Simulation summary

| compound | space group | method | result |
|---|---|---|---|
| K6Si2O7 | P21/c | r2SCAN shifted to the HSE06 gap | refractive index at long wavelengths 1.56; electronic permittivity 2.45; refractive index at 589 nm 1.58; birefringence at long wavelengths 0.006; birefringence at 589 nm 0.007; Abbe number 58 |
| CoCuP | P4/nmm, tetragonal | DFT (r2SCAN) | electrons per atom (filled shells, Co 3d) 8.0; band centre from the Fermi level (filled shells, Co 3d) -2.55 eV; electrons per atom (filled shells, Cu 3d) 9.7; band centre from the Fermi level (filled shells, Cu 3d) -3.46 eV; electrons per atom (filled shells, P 3p) 3.9; band centre from the Fermi level (filled shells, P 3p) -5.46 eV |
| Co6O5F7 | P1, triclinic | r2SCAN+U | mean Bader basin volume (Co) 8.0 Å³; mean Bader basin volume (O) 12.0 Å³; mean Bader basin volume (F) 11.5 Å³ |
| Ca2Pt6P | C2/m, monoclinic | DFT (r2SCAN) | bulk modulus 160 GPa |